According to HISS, the (P_Si–H_i) defect complex in β-Si3N4 (total magnetization (μB): 0 for q = +2, 1 for q = +1, metastable minimum for q = +2) (remark: a lower electronic state was found; it has rearranged away from the named sites; one charge is never the lowest (negative U); the pair isn't bound at some charges; the carrier changes its orbital on the way; one vibration describes it poorly; from an extrapolated curve; such barriers missed their lab check, and real ones can be far lower) has an electron capture barrier Eb (classical, CCD, initial charge state q = +2) of 0.00 eV, an activation barrier for capture of an electron at charge +2, Marcus model of 0.07 eV and a Marcus barrier for hole capture in charge state +1 of 0.00 eV.

According to HSE06 hybrid DFT, a V_Hf center in o-HfO2 [#29] (total magnetization (μB): 0 for q = -2, 1 for q = -3, metastable minimum for q = -2) (remark: a lower electronic state was found; one charge is never the lowest (negative U); the carrier changes its orbital on the way; one vibration describes it poorly; from an extrapolated curve; such barriers missed their lab check, and real ones can be far lower) has an electron capture barrier Eb (classical, CCD, initial charge state q = -2) of 0.01 eV.